First-principles data

formula & symmetry & system & method & remark & result \\
\hline
Ta$_{2}$MoS$_{5}$Se & - & neutral missing Ta atom (v$_{\mathrm{Ta}}$) in a sheet, 36-atom host supercell & HSE06 hybrid DFT & doubtful: the average over energy may be far from the value at the Fermi level itself, and can even change the other way & DOS near E$_{F}$ (about ±0.4 eV) 0.172 states/eV per atom \\
AuCu$_{3}$ & Pmmm & neutral missing Au atom (v$_{\mathrm{Au}}$), 32-atom host supercell & vdW-DF-C09 & - & DOS near E$_{F}$ (about ±0.4 eV) 0.292 states/eV per atom \\
CaPtAl$_{2}$ & R3m & Cd-for-Ca substitution (Cd$_{\mathrm{Ca}}$), site fraction 1/8 & DFT (PBEsol) & doubtful & DOS near E$_{F}$ (about ±0.4 eV) 0.379 states/eV per atom \\
MnFe$_{2}$Ni$_{4}$Ga & Amm2 & - & r2SCAN meta-GGA & - & DOS near E$_{F}$ (about ±0.4 eV) 0.646 states/eV per atom; spin polarization around the Fermi energy -48.28 %; Hill-averaged shear modulus G$_{H}$ 44.58 GPa; Hill Young's modulus E$_{H}$ 122.8 GPa; Γ-point frequency of the computational cell's topmost phonon branch 301.6 cm-1; largest on-site spin moment 3.747 Bohr magnetons \\
Y$_{3}$NiGa$_{3}$Si$_{2}$ & P31m & - & SOGGA11 & - & DOS near E$_{F}$ (about ±0.4 eV) 0.442 states/eV per atom \\
Ge$_{2}$C & I-4m2 & N-for-C substitution (N$_{\mathrm{C}}$), 25% N-doped & GFN1-xTB (tight binding) & - & DOS near E$_{F}$ (about ±0.4 eV) 0.191 states/eV per atom \\
Sr$_{4}$Fe$_{4}$O$_{11}$ & Cmmm & N-for-O substitution (N$_{\mathrm{O}}$) (site 1 of 3), site fraction 1/22 & HSEsol & not the ground state & DOS near E$_{F}$ (about ±0.4 eV) 0.003 states/eV per atom; total magnetization of the cell 35 Bohr magnetons; largest on-site spin moment 4.056 Bohr magnetons \\
Ir$_{3}$PtGa$_{4}$ & P4/mmm & - & r2SCAN meta-GGA & - & DOS near E$_{F}$ (about ±0.4 eV) 0.234 states/eV per atom \\
MgIn$_{4}$GaO$_{8}$ & R3m & - & r2SCAN meta-GGA & - & DOS near E$_{F}$ (about ±0.4 eV) 0.088 states/eV per atom; mixing enthalpy with respect to F-43m MgGa$_{5}$O$_{8}$ and F-43m MgIn$_{5}$O$_{8}$ 14.85 meV/atom \\
CsCl-type IrAl & - & Sc-for-Ir substitution (Sc$_{\mathrm{Ir}}$), site fraction 1/16 & r2SCAN meta-GGA & - & DOS near E$_{F}$ (about ±0.4 eV) 0.383 states/eV per atom \\
PdNiIn$_{2}$Bi & P3m1 & neutral Ni interstitial (Ni$_{\mathrm{i}}$), 30-atom host supercell & SCAN+rVV10 & - & DOS near E$_{F}$ (about ±0.4 eV) 0.472 states/eV per atom \\
Sr$_{2}$N$_{2}$I & P-1 & La-for-Sr substitution (La$_{\mathrm{Sr}}$), site fraction 1/12 & r2SCAN meta-GGA & - & DOS near E$_{F}$ (about ±0.4 eV) 0.363 states/eV per atom \\